First-principles data

At the r²SCAN level, a neutral niobium monovacancy (V_Nb) in Pd4PtNb (Cmmm, #65) (36-atom cell) shows an average outward movement of the atoms coordinating the defect site of 0.001 Å and a greatest distance moved by any host atom of 0.084 Å.
In the lab, undoped CuSbS2 (Pnma) shows a band gap of 1.5 eV. At the DD-RSH-CAM level, Au substituting for Cu in chalcostibite CuSbS2 (Pnma) (1 in 8) shows a calculated largest spacing between adjacent energy levels near the Fermi level of 1.674 eV and a calculated ε(lowest unoccupied) − ε(highest occupied) of 1.674 eV.
According to PET-MAD-S 1.6 (machine-learned potential), the (010) surface of V3Mo2Ru (Cmmm) (12.8 Å film) has a specific surface energy of 2.85 J m⁻².
At the HSE level, a cadmium-for-gold substitution (Cd_Au) in Au2NaK3Sb2 (Pm, #6) (1 in 8) (remark: doubtful) shows a substitutional energy of 1.02 eV.
According to v2-sregTM, Gd substituting for Zr in AlB2-type ZrB2 (P6/mmm) (1 in 8) has a near-Fermi-level density of states (DOS, window half-width ≈ 0.4 eV) of 0.109 states/eV per atom, a spin polarization near EF of -2.65 %, a net spin magnetization integrated over the cell of 7.032 μB and a largest local magnetic moment (spin contribution) of 6.793 μB.
According to DD-r²SCANH, RhAgGeS4 (Imma, #74) has a calculated largest spacing between adjacent energy levels near the Fermi level of 1.476 eV and a calculated ε(lowest unoccupied) − ε(highest occupied) of 1.476 eV.
At the MACE-MPA-0 (machine-learned potential) level, a neutral In vacancy in MgTiPdIn (P4mm) (32-atom cell, from the pure elements) shows a formation energy of 1.17 eV.
At the BEEF-vdW level, the (010) surface of Cd4ZnS5 (Imm2) (10.2 Å film) shows an EA of 4.51 eV.
At the r²SCAN level, the Heusler InPd2Gd (110) surface (9.5 Å film) shows a near-Fermi-level density of states (DOS, window half-width ≈ 0.2 eV) of 0.524 states/eV per atom, a spin polarization near EF of 4.04 % and a largest local magnetic moment (spin contribution) of 6.848 μB.
At the LDA level, a phosphorus-for-arsenic substitution (P_As) (site 1 of 2) in Sc8GeAs5 (I-4, #82) (1 in 10) shows a near-Fermi-level density of states (DOS, window half-width ≈ 0.4 eV) of 0.870 states/eV per atom.
According to GGA-PBEsol, the BiSn2Ga2 (100) surface (I4/mmm, #139) (7.7 Å film) (remark: doubtful) has a near-Fermi-level density of states (DOS, window half-width ≈ 0.2 eV) of 0.456 states/eV per atom.
According to r²SCAN+rVV10, a fluorine-for-oxygen substitution (F_O) (site 1 of 2) in PbBi2CdO6 (R3, #146) (1 in 24) has a net spin magnetization integrated over the cell of 1 μB and a largest local magnetic moment (spin contribution) of 0.169 μB.
According to GGA-PBEsol, CoAuSn2 (P-3m1) has a C33 of 227.0 GPa, a C44 of 62.60 GPa and a VRH Poisson's ratio of 0.325.
According to GGA-PBEsol, the (10-11) surface of Ag3Al4 (R-3m) (7.6 Å film) has a specific surface energy of 1.07 J m⁻².
At the vdW-DF2 level, a silicon-for-carbon substitution (Si_C) in V3Zr3C (Fd-3m, #227) (1 in 4) shows a near-Fermi-level density of states (DOS, window half-width ≈ 0.4 eV) of 1.259 states/eV per atom.
According to HSE, ZnRh5Mg4 (P4/mmm, #123) (remark: doubtful: it includes the strain energy of another functional's geometry) has an E_f of -0.60 eV atom⁻¹.